First-principles data

Q: What does HSE06 on r2SCAN geometries give for an O atom (bonded to 2 In, 1 Ga and 1 Zn; 2.96 Å from the defect) at interstitial H (charge -1; as a hydroxyl; nearest metals Ga at 2.4 Å, Ga at 2.5 Å, Zn at 2.8 Å, Ga at 2.9 Å and Ga at 3.1 Å) in amorphous InGaZnO<sub>4</sub> (remark: such values missed their lab check; a learned potential made the glass; metals trap two of the electrons, and in HSE06 such forms are almost never as stable as charge +1)?
A: The ¹⁷O quadrupolar coupling constant C_Q is -3.49 MHz.